First-principles data

| crystal | theory | remark | result |
|---|---|---|---|
| H-transfer step from adsorbed CH2CHCH(CH2)O to the Ir(100) surface, CH2CHCH(CH2)O* → CH2CCH(CH2)O* + H* | optB88-vdW//rev-vdW-DF2 | the same calculation in rev-vdW-DF2 missed its lab check | Ea from the adsorbed reactant 0.59 eV |
| the reaction Ti(CH3)2Cp2* → Ti(CH3)2(Cp)* + (Cp)* on N/Ti-terminated TiN(100) | rev-vdW-DF2 | this method missed its lab check; DFT didn't follow the whole path | Ea from the adsorbed reactant 1.24 eV; ETS relative to the gas-phase reactant 0.37 eV |